DFT results

compound	system	method	remark	result
atomic I adsorbed on Si-terminated tetragonal WSi2(112) precovered with 6.4 I per nm²	1.24 nm² cell	rev-vdW-DF2	this method missed its lab check on clean surfaces; the surface itself rearranges	adsorption energy (negative if bound) -2.08 eV; change in adsorption energy from the clean surface (positive if weaker) 0.67 eV
EtSH adsorbed on GaN(0001), with three F for every four top Ga atoms	intact molecule, surface coverage 0.95 nm^-2	HSE06-D3//r²SCAN+rVV10	not checked against measurements; the slab has an unscreened polarization field; a bond of the surface opens	adsorption energy (negative if bound) -2.01 eV